Compound	Space group	Theory	Result
cubic Cs3FeF6	Fm-3m	r2SCAN+U	net moment 0.00 μB/atom
hexagonal SrCu2Ag3	P6/mmm	r2SCAN meta-GGA	plasma frequency 6.27 eV; rms Fermi velocity 8.66 ×10⁵ m/s; resistivity times mean free path 11.8 ×10⁻¹⁶ Ω m²; lowest plasma frequency 5.40 eV; highest plasma frequency 7.72 eV; resistivity times mean free path along best axis 8.16 ×10⁻¹⁶ Ω m²
tetragonal ZrIr4Zn2Ga	P4/mmm	r2SCAN meta-GGA	unscreened plasma energy of free electrons 4.88 eV; least unscreened plasma energy over polarisations 4.72 eV; lowest plasmon 19.90 eV; sunlight absorbed by an opaque piece 48 %; daylight through a 10 nm film 21 %; width of hyperbolic range 0.00 eV
cubic Y2RuAg	Fm-3m	r2SCAN meta-GGA	electrons per atom (filled shells, Y 4d) 2.1; band centre from the Fermi level (filled shells, Y 4d) -1.99 eV; electrons per atom (filled shells, Ru 4d) 7.6; band centre from the Fermi level (filled shells, Ru 4d) -1.65 eV; electrons per atom (filled shells, Ag 4d) 9.7; band centre from the Fermi level (filled shells, Ag 4d) -5.51 eV
monoclinic KLi2Sb3S6	C2/m	r2SCAN meta-GGA	energy of formation -0.75 eV/atom
triclinic C16H26Cl2CoN2O2	P-1	r2SCAN+rVV10	field gradient Vzz (N) -6.12 ×10²¹ V/m²; field gradient's asymmetry (N) 0.41; quadrupole coupling size (N) 3.02 MHz; highest NQR line (N) 2.58 MHz; field gradient Vzz (Co) 10.7 ×10²¹ V/m²; field gradient's asymmetry (Co) 0.40
rhombohedral Zr2PdZn16	R3m	r2SCAN meta-GGA	permittivity at 633 nm (ε1) 0.86; permittivity at 633 nm (ε2) 20
rhombohedral Ni3AuSn6	R-3m	r2SCAN meta-GGA	bulk modulus 96 GPa
tetragonal Sc2Mg3Ru	P4/mmm	r2SCAN meta-GGA	states at the Fermi level per eV per atom of its element (Sc 3d) 0.42; states at the Fermi level per eV per atom of its element (Ru 4d) 0.31
Hf2Pt2SnGe	Pm	r2SCAN shifted to the HSE06 gap	refractive index at long wavelengths 3.84; electronic permittivity 14.8; refractive index at 589 nm 4.88; birefringence at long wavelengths 0.003; birefringence at 589 nm 0.023; onset of direct absorption at 1 per μm 1.95 eV
LaAu2GaAl	I-4m2	r2SCAN meta-GGA	resistivity times mean free path along worst axis 21.9 ×10⁻¹⁶ Ω m²
tetragonal LaSnSb2	P4/nmm	r2SCAN+rVV10	energy of formation -0.67 eV/atom